compound  symmetry  system  method  remark  result
combined attack of HF and H$_{3}$O⁺ on a Ga(OH)$_{2}$(H$_{2}$O)-NHGa(OH)$_{2}$(H$_{2}$O) cluster representing GaN with Ga–N bond rupture in aqueous medium  -  explicit solvation by 3 extra waters, 1 molar etchant in preassociated form, bond from metal to entering group formed first  PBE0-D3(BJ)/SMD//B3LYP-D4  this method missed its lab check; includes the metal's uptake of water; the metal may hold too few waters; forms with a further bridge, which can be much lower, were left out  Gibbs energy of the reactant complex relative to the separated reactants (25 °C) -42.7 kJ/mol; Gibbs energy of the first transition state relative to the separated reactants (Ga-F forms, 25 °C) -13.1 kJ/mol; Gibbs energy of the intermediate relative to the separated reactants (with the bond whole and a new group other than water on the metal, 25 °C) -58.5 kJ/mol; Gibbs energy of the second transition state relative to the separated reactants (Ga-N breaks, 25 °C) 14.9 kJ/mol; Gibbs energy of the product complex relative to the separated reactants (25 °C) -76.5 kJ/mol
gallium zinc oxide (amorphous, 5 Ga per 1 Zn)  -  Ga atom (neighbours O at 1.81, 1.82, 1.83 and 1.92 Å; nearest metal Ga at 2.87 Å; 3.07 Å from the defect) at an O vacancy (charge +1; the missing O was bonded to 2 Ga and 1 Zn; nearest metals Ga at 1.9 Å, Ga at 1.9 Å, Zn at 2.6 Å, Ga at 3.1 Å and Ga at 3.3 Å)  LAK on r2SCAN geometries  a learned potential made the glass; this form is never the stable one in HSE06  net s spin on the atom (in its PAW sphere) -0.002 electrons; net p spin on the atom (in its PAW sphere) -0.004 electrons; net d spin on the atom (in its PAW sphere) 0.000 electrons
SiH$_{2}$ on the bare CoSi$_{2}$(111) surface, terminated by a complete Si-Co-Si trilayer  -  molecularly adsorbed at 0.91 per nm²  r2SCAN+rVV10  not checked against measurements  adsorption energy (negative if bound) -3.94 eV
VN  P-6m2  Ru migration by the vacancy mechanism, on N's site, paired with a vacancy of N  r²SCAN  -  Bader charge of Ru (in the lowest state) -0.48 e; magnetic moment of Ru (in the lowest state) 0.0 μB; relaxation volume (in the lowest state) 11.4 Å³; shortest Ru-V distance (in the lowest state) 2.22 Å; shortest Ru-N distance (in the lowest state) 2.27 Å
amorphous Si$_{3}$N$_{4}$ with surface densities of 4.3 NH$_{2}$ and 4.3 NH per nm²  -  (tert-butyl)(dimethylamino)dimethylsilane adsorbed, surface cell area 1.16 nm²  transition-state theory on HSE06-D3(BJ)//r2SCAN+rVV10  not checked against measurements; one patch of a glass that a learned potential made; the slab has a lower form  Arrhenius activation energy of molecular desorption (250 °C) 0.66 eV; log10 of the rate constant of molecular desorption in s⁻¹ (150 °C) 10.6; log10 of the rate constant of molecular desorption in s⁻¹ (250 °C) 12.1; log10 of the rate constant of molecular desorption in s⁻¹ (350 °C) 13.1
a-InGaZnO (In:Ga:Zn = 1:3:6)  -  In atom (with a share of the trapped electrons; neighbours O at 2.09, 2.29, 2.37 and 2.52 Å; nearest metal Zn at 2.97 Å; 1.81 Å from the defect) at an O vacancy (charge 0; the missing O was bonded to 2 In, 1 Ga and 1 Zn; nearest metals Zn at 1.8 Å, In at 1.8 Å, Ga at 2.3 Å, In at 2.6 Å and Zn at 3.3 Å)  LAK on r2SCAN geometries  such values missed their lab check, which had only other elements; a learned potential made the glass; it may ionize in a larger cell  quadrupole coupling C_Q of ¹¹⁵In -344 MHz; field-gradient asymmetry η 0.38
amorphous SiO$_{2}$ with 4.1 OH per 100 Å² of surface  -  MoCl5 adsorbed on a full inhibitor layer of butylphosphonic acid (bound by BuPO3H2 + OH* → PC4H10O3* + H2O; 3.4 per nm²), surface cell area 1.45 nm²  r2SCAN+rVV10  one patch of a glass that a learned potential made; the slab has a lower form  shortest distance from the molecule's Mo to an inhibitor's O 3.42 Å; height of the precursor's Mo above the undisturbed layer's top heavy atom -1.8 Å; net Bader charge of the adsorbed molecule 0.01 e
fluorinated ZnO(10$\bar{1}$0) in the wurtzite structure, 11.9×10¹⁴ F/cm²  -  ligand transfer F* + SiCl4 → Cl* + SiFCl3, which hands Cl to a top Zn atom (originally bonded to 4 F and 1 O; already with 1 Cl in place of as many F), 1.34 nm² supercell  HSE06-D3(BJ)//r2SCAN+rVV10  not checked against measurements; the surface is metastable, as it has a lower form  adsorption energy before reaction (negative if bound) -0.57 eV; reaction energy (from the separated reactants to the separated products) -0.99 eV; reaction energy (from the separated reactants to the adsorbed products, before desorption) -1.52 eV; desorption energy of the gaseous product 0.53 eV